DFT results

We ran r2SCAN+rVV10 on Na₂SnO₂ (sodium stannite) (space group C2/c, no. 15) and found that its energy of formation is -1.62 eV per atom.
We ran DFT-r2SCAN on Rb2Li6Pd (space group Fm-3m) and found that its density is 1.83 g/cm³, its energy above competing phases is 218 meV/atom, its cohesive energy is 1.58 eV/atom and its states at Fermi level is 0.61 per eV per atom.